[rev-vdW-DF2] SiO2(101) (α-cristobalite, 4.9 single silanols/nm²), band of the wag of CH2 bonded to C and N (2 modes per cell) at the reacting site after the step O-H* + SiMe3(NC4H8) → O-SiMe2(NC4H8)* + CH4, 1.6 nm² supercell (remark: not checked against measurements; the product may have lower forms): infrared intensity (per cell, field normal to the surface) = 5.0 km/mol
[rev-vdW-DF2] bare (0001)-oriented Ru, band of the skeletal bend at O bonded to C and two Ru (mixed with the Ru-C stretch of CH2 bonded to O and Ru; one mode per cell) at the reacting site after the step OMe* → H2C=O* + H* (earlier: OMe is adsorbed alone), 1.0 nm² supercell (remark: not checked against measurements; the product may have lower forms): infrared intensity (per cell, field normal to the surface) = 5.3 km/mol